| formula | space group | case | method | remark | result | measured |
|---|---|---|---|---|---|---|
| Tl3BiS4 | I4/mmm | - | r2SCAN meta-GGA | - | volume 26 Å^3/atom | - |
| Ag<sub>2</sub>HgSnS<sub>4</sub> | I-42m | - | HSE06 hybrid DFT | - | calculated E<sub>g</sub> 1.0 eV | Ag2HgSnS4 (orthorhombic): band gap = 1.38 eV (298 K) |
| Sc<sub>4</sub>TiN<sub>4</sub> | I4/m | - | MACE-MPA-0 (machine-learned potential) | - | isotropic shear modulus μ (Hill approximation) 116.8 GPa; E<sub>VRH</sub> 279.9 GPa; elastic stiffness coefficient c<sub>11</sub> 299.9 GPa; elastic stiffness coefficient c<sub>12</sub> 60.25 GPa; elastic stiffness coefficient c<sub>13</sub> 89.71 GPa; elastic stiffness coefficient c<sub>33</sub> 315.1 GPa | - |
| Ta<sub>2</sub>WNb<sub>2</sub> | I4mm | - | HSE06 hybrid DFT | - | calculated E<sub>g</sub> 0.0 eV | - |
| HfAg<sub>2</sub> | P4/nmm | at a pressure of 7.5 GPa | DFT (PBEsol) | without LO-TO splitting | highest optical phonon frequency at Γ 190 cm^-1 | - |
| ordered ZrPtSTe<sub>1.5</sub>Se<sub>1.5</sub> | Cm | - | r2SCAN+D3(BJ) | - | DOS within ~0.4 eV of E<sub>F</sub> 0.195 states/eV per atom; mixing enthalpy with respect to Pm ZrPtSSe<sub>3</sub> and Pm ZrPtSTe<sub>3</sub> 22.80 meV per atom | - |
| MnAsS<sub>4</sub> | C2/m | - | r2SCAN+rVV10+SOC | - | net spin moment 0.4 μB per atom | - |
| RbScZnBrCl<sub>5</sub> | P1 | - | HSE06 hybrid DFT | - | calculated E<sub>g</sub> 4.9 eV | - |
| Cu2SnSb | R3m | - | MACE-MPA-0 (machine-learned potential) | - | B<sub>0</sub> 62 GPa | - |
| CaLu2SbN | P4/mmm | on the lattice of CaLa2SbN | r2SCAN meta-GGA | - | DOS within ~0.2 eV of E<sub>F</sub> 0.878 states/eV per atom; orientationally averaged unscreened plasma frequency 4.749 eV; Drude ħω_p (ab-plane component) 4.434 eV; ω<sub>p</sub> ∥ c 5.324 eV; product of resistivity and electron mean free path, averaged over directions 11.36 10⁻¹⁶ Ω m²; ρ<sub>0λ</sub> within the basal plane 12.55 10⁻¹⁶ Ω m² | - |
| InGa2AlSb4 | I-4 | - | r2SCAN+SOC | - | ΔH<sub>f</sub> -0.2 eV per atom | - |
| Al2STeSe | Cc, monoclinic | - | GW (G₀W₀@HSE06) | - | calculated E<sub>g</sub> 3.9 eV | - |
| Cu3Au-type Pt<sub>3</sub>Cd | - | - | DFT-LDA | - | DOS within ~0.2 eV of E<sub>F</sub> 0.873 states/eV per atom; average Fermi velocity 4.511 10⁵ m/s | - |
| MgTaAu<sub>2</sub> | P4/mmm | in the MgTaIr<sub>2</sub> lattice | DFT (PBEsol) | - | room-temperature resistivity 13 μΩ-cm | - |
| MoRu<sub>2</sub>Zn | Fm-3m | at a pressure of 10 GPa | r2SCAN meta-GGA | - | unit-cell edge length a 6.002 angstrom; theoretical density 11.17 g cm⁻³; average nearest-neighbor distance ⟨d<sub>NN</sub>⟩ 2.599 angstrom; ⟨d⟩ from the Mo site to its 8 NNs 2.599 angstrom | - |
| HfV3P2 | I4mm | - | DFT (PBEsol) | - | ΔH<sub>f</sub> -0.9 eV per atom | - |
| ordered Sr<sub>0.5</sub>Ca<sub>0.5</sub>TiO<sub>3</sub> | R3 | - | DFT (PBEsol) | - | ΔH<sub>f</sub> -3.2 eV per atom | - |
| LaRu2SiAs | I4mm | +1% biaxial strain in the (001) plane, other dimensions held | HSE06 hybrid DFT | without LO-TO splitting | highest optical phonon frequency at Γ 364 cm^-1 | - |
| LaZrPd2Sb2 | P-3m1 | - | r2SCAN+SOC | doubtful: the average over energy may be far from the value at the Fermi level itself, and can even change the other way | DOS within ~0.2 eV of E<sub>F</sub> 0.512 states/eV per atom | - |
| Pb4MgS5 | R-3m | - | N12 | - | volume 24 Å^3/atom | - |
| YAgTe2 | Pmm2 | - | PBE0 | - | calculated E<sub>g</sub> 1.2 eV | - |
| ordered MgSe<sub>0.8</sub>Te<sub>0.2</sub> | R3m | - | evGW0@r2SCAN | - | calculated minimum direct band gap 3.312 eV | - |
| Hf<sub>2</sub>NbC<sub>3</sub> | P-3m1 | under uniaxial strain of +1.6% in the [0001] direction, other dimensions fixed | r2SCAN+SOC | - | DOS within ~0.2 eV of E<sub>F</sub> 0.251 states/eV per atom; total energy per atom referenced to zero strain 5.086 meV per atom; uniaxial stress (+ tensile, − compressive) 8.262 GPa | - |
| ordered GaP<sub>0.2</sub>As<sub>0.8</sub> | I-4m2 | +1.6% biaxial (001) strain at constant perpendicular cell length | HSE06 hybrid DFT | without LO-TO splitting | highest optical phonon frequency at Γ 348 cm^-1 | - |
| CsYTe<sub>2</sub> | R3m | - | PET-OMat-S+D3(BJ) (machine-learned potential) | - | isotropic shear modulus μ (Hill approximation) 16.40 GPa; E<sub>VRH</sub> 41.47 GPa; elastic stiffness coefficient c<sub>11</sub> 47.07 GPa; elastic stiffness coefficient c<sub>12</sub> 18.45 GPa; elastic stiffness coefficient c<sub>13</sub> 18.66 GPa; elastic stiffness coefficient c<sub>33</sub> 59.07 GPa | - |
| Ti2WRu | Fm-3m | - | PET-OMat-S (machine-learned potential) | - | ΔH<sub>f</sub> -0.3 eV per atom | - |
| In<sub>2</sub>GaF<sub>5</sub> | I4mm | [110] axis strained uniaxially by -1% | DD-RSH-CAM | - | calculated minimum direct band gap 4.743 eV | - |
| SrBeSbH | P3m1 | +1.5% uniaxial strain along [0001] | HSE06 hybrid DFT | - | mean transverse strain ε<sub>trans</sub> -0.214 % | - |
| Sc<sub>3</sub>Al<sub>3</sub>PNO<sub>6</sub> | Cm | - | MACE-MPA-0 (machine-learned potential) | - | volume 12 Å^3/atom | - |
| Ta<sub>3</sub>Mo<sub>2</sub>WB<sub>6</sub> | C2 | - | HSE06 hybrid DFT | - | volume 11 Å^3/atom | - |
| MgZnO2 | P-6m2 | - | DD-RSH-CAM | - | calculated E<sub>g</sub> 4.6 eV | Mg0.5Zn0.5O (alloy): band gap = 4.5 eV (film) |
| ordered Mg<sub>0.5</sub>Zn<sub>0.5</sub>S | P3m1 | - | DD-RSH-CAM | - | calculated minimum direct band gap 4.407 eV | - |